DFT results

Ni2RhSn4 (R-3m) was studied in r²SCAN, where its Ni 3d projected DOS at the Fermi level (states/eV per Ni atom) equals 0.38, its Rh 4d projected DOS at the Fermi level (states/eV per Rh atom) equals 0.45, its Sn 5s projected DOS at the Fermi level (states/eV per Sn atom) equals 0.049 and its Sn 5p projected DOS at the Fermi level (states/eV per Sn atom) equals 0.25.

C$_{14}$H$_{18}$Cl$_2$N$_2$O$_2$ (P-1, no. 2) was studied in r2SCAN+rVV10 shifted to the HSE06 gap, where its n(589 nm) at 39° from c equals 1.58, its principal refractive index at 589 nm (39° from a) equals 1.91 and its refractive index n at 41° from [010] (λ = 589 nm) equals 2.04.

Within r²SCAN, DyPt2Si (Pnma, orthorhombic) is found to have an elastic stiffness C11 of 243 GPa, an elastic stiffness C12 of 132 GPa, an elastic stiffness C13 of 109 GPa, an elastic stiffness C22 of 340 GPa, an elastic stiffness C23 of 112 GPa and an elastic stiffness C33 of 196 GPa.

Y2MgZn (P4/mmm) was studied in r²SCAN, where its spectral extent of optical hyperbolicity equals 0.00 eV and its interband ε$_2$ averaged over 800–2500 nm equals 30.

C$_{12}$H$_6$Br$_2$Cu$_2$FeN$_8$ (C2/c, no. 15) was studied in r2SCAN+SOC, where its valence-band spin splitting Δ$_v$ equals 0.00 meV, its valence-band spin-splitting constant equals 0.00 eV Å, its magnitude of the conduction-band spin splitting equals 0.00 meV and its k-linear conduction-band spin-splitting coefficient equals 0.00 eV Å.

GdRuGa3 (Pm-3m) was studied in r²SCAN, where its Gd 5d PDOS per atom integrated over occupied states equals 2.4, its normalized first moment of the occupied Gd 5d projected density of states about E$_F$ equals -2.67 eV, its Gd 4f PDOS per atom integrated over occupied states equals 7.1, its normalized first moment of the occupied Gd 4f projected density of states about E$_F$ equals -4.89 eV, its Ru 4d PDOS per atom integrated over occupied states equals 7.4 and its normalized first moment of the occupied Ru 4d projected density of states about E$_F$ equals -2.03 eV.

Within r²SCAN, MoWBa$_2$O$_8$ (I-4, no. 82) is found to have a formation energy per atom of -2.8 eV/atom.

Within r2SCAN+rVV10, Na3Cr2TiTe6 (C2/m) is found to have an energy above the convex hull of 20 meV atom⁻¹, a cohesive energy per atom of 3.38 eV/atom, a crystal density of 5.20 g cm⁻³ and a ΔH$_f$ (incl. SOC) of -0.802 eV/atom.

InZn$_2$Mg$_3$ (Cmmm, no. 65) was studied in r²SCAN, where its Mg–Zn nearest-neighbor distance equals 2.83 Å and its Mg–In nearest-neighbor distance equals 2.93 Å.

Pt$_2$NbTa (Cmmm, no. 65) was studied in r²SCAN, where its D(E$_F$) equals 0.54 per eV per atom.

Sn$_3$InBa$_2$ (Fmmm, no. 69) was studied in r²SCAN, where its wavelength of the dip in R(λ) equals 480 nm and its reflectivity at the dip equals 42 %.

Within r2SCAN+rVV10, C$_6$H$_4$CdN$_2$O$_4$S$_3$ (P2$_1$2$_1$2$_1$, no. 19) is found to have a C–H nearest-neighbor distance of 1.09 Å, a C–O nearest-neighbor distance of 1.25 Å, a C–N nearest-neighbor distance of 1.31 Å, a C–S nearest-neighbor distance of 1.73 Å and a Cd–O nearest-neighbor distance of 2.28 Å.

ScAgCl$_4$ (C2/m, no. 12) was studied in r2SCAN+rVV10, where its energy above the convex hull equals 39 meV atom⁻¹, its cohesive energy per atom equals 3.96 eV/atom and its crystal density equals 3.37 g cm⁻³.

Ac$_2$H$_2$TeS (P-3m1, no. 164) was studied in r²SCAN, where its calculated smallest direct gap including spin–orbit coupling (SOC) equals 2.27 eV.

FeCaOSe (Pnma, no. 62) was studied in r²SCAN, where its ratio of bulk modulus to shear modulus equals 2.10, its longitudinal speed of sound equals 5.00 km/s, its sound velocity v$_T$ (shear mode) equals 2.70 km/s, its mean sound velocity v$_m$ equals 3.01 km/s, its Debye temperature T$_D$ equals 337 K and its amorphous limit of the lattice thermal conductivity equals 0.82 W/m-K.

Within r2SCAN+rVV10, CeSb$_3$S$_6$ (P2$_1$/m, no. 11) is found to have a S 3p PDOS per atom integrated over occupied states of 4.6 and an occupied S 3p band center relative to the valence band maximum of -3.62 eV.

Within r²SCAN, In$_3$PdMg$_3$Ge$_2$ (P-62m, no. 189) is found to have a Pd 4d PDOS per atom integrated over occupied states of 9.4, a normalized first moment of the occupied Pd 4d projected density of states about E$_F$ of -3.81 eV, an In 5s PDOS per atom integrated over occupied states of 1.2, a normalized first moment of the occupied In 5s projected density of states about E$_F$ of -6.16 eV, an In 5p PDOS per atom integrated over occupied states of 2.4 and a normalized first moment of the occupied In 5p projected density of states about E$_F$ of -3.84 eV.

UBa$_4$S$_6$ (R-3c, no. 167) was studied in r2SCAN+rVV10 shifted to the HSE06 gap, where its index of refraction at 589 nm for light polarized perpendicular to the c-axis equals 2.21 and its n$_c$(589 nm) equals 2.26.

Nb5Pd4P4 (I4/m) was studied in r²SCAN, where its Re ε$_r$ at 633 nm wavelength equals 3.2 and its Im(ε) at 633 nm equals 21.

Within r²SCAN, the 189Os Mössbauer parameters of OsCrLi$_4$O$_6$ (C2, no. 5) is found to have a δ(Os) relative to the ¹⁸⁹Ir source of -0.11 mm/s.

MnAgO$_3$ (P-1, no. 2) was studied in r2SCAN+U, where its magnetization equals 0.42 T and its spin polarization at E$_F$ equals 75 %.

CuDyBaTe$_3$ (Cmcm, no. 63) was studied in r2SCAN+rVV10, where its mean Bader atomic volume of barium equals 28.0 Å³, its mean Bader atomic volume of dysprosium equals 17.3 Å³, its mean Bader atomic volume of copper equals 16.2 Å³ and its mean Bader atomic volume of tellurium equals 40.9 Å³.

AuNb$_4$C$_2$As (P-6m2, no. 187) was studied in r²SCAN, where its calculated band gap with SOC equals 0.00 eV.

Within r²SCAN, Au$_2$La$_2$Si$_3$ (Cmcm, no. 63) is found to have an Im ε$_{inter}$ at ħω = 3 eV of 14 and an Im ε$_{inter}$ at ħω = 5 eV of 8.4.

GaMg$_5$La$_6$ (Cmmm, no. 65) was studied in r²SCAN, where its D(E$_F$) equals 0.97 per eV per atom.

The 121Sb Mössbauer parameters of CaSb$_4$Te$_7$ (P-3m1, no. 164) was studied in r2SCAN+rVV10, where its site-averaged isomer shift δ$_{IS}$ (rel. to InSb) equals -6.42 mm/s.

Within r²SCAN, CuAuGa2Se4 (I-4) is found to have an n-type DOS effective mass of 0.040 mₑ, an effective DOS N$_c$ (T = 300 K) of 2e+17 cm⁻³, a ΔE to next CB of 2.20 eV, a hole effective mass of 0.63 mₑ, a DOS effective mass m*$_{DOS}$ (holes) of 0.87 mₑ and an effective valence band density of states (300 K) of 2e+19 cm⁻³.

Within r2SCAN+rVV10, AuSCl$_3$ (C2/c, no. 15) is found to have a mean Bader atomic volume of gold of 24.9 Å³, a mean Bader atomic volume of sulfur of 25.2 Å³ and a mean Bader atomic volume of chlorine of 28.4 Å³.

W$_2$Zr$_2$C$_3$ (C2/m, no. 12) was studied in r²SCAN, where its V$_{zz}$ at the Zr nucleus equals 2.90 ×10²¹ V/m², its EFG asymmetry parameter η at the Zr site equals 0.78, its abs(C$_Q$) for Zr equals 12.4 MHz, its highest zero-field quadrupole resonance frequency of the Zr nuclei equals 3.39 MHz, its V$_{zz}$ at the W nucleus equals -35.7 ×10²¹ V/m² and its EFG asymmetry parameter η at the W site equals 0.12.

BiSr$_4$NTe (Cmcm, no. 63) was studied in r2SCAN+rVV10, where its m$_h$* along c equals 0.37 mₑ, its effective hole mass parallel to a equals 0.44 mₑ and its effective mass of holes in the b direction equals 1.2 mₑ.

Within r2SCAN+rVV10, Ag$_3$AsF$_6$I$_2$ (C2/m, no. 12) is found to have a formation energy per atom of -1.5 eV/atom.

Within r2SCAN+U+rVV10, CsRbCoI4 (P21/m) is found to have a total magnetic moment per atom of 0.0 μ_B/atom.